Calculated properties

Compound, Space group, Functional, Energy of formation [eV/atom]
HgIn2I8, C2/m, r2SCAN+rVV10, -0.50
Sc5TiIr6, Immm, r²SCAN, -1.07
La3Y2, R-3m, r²SCAN, 0.01
Cs2U2NpSe6, C2/m, r2SCAN+rVV10, -1.69
C15H20Cl2NRh, P2_1/m, r2SCAN+rVV10, -0.16
Ir2InB2, I4/mmm, r²SCAN, -0.24
Sc3GaN, Cmcm, r²SCAN, -1.20
BaCoZn3, Pm-3m, r²SCAN, -0.06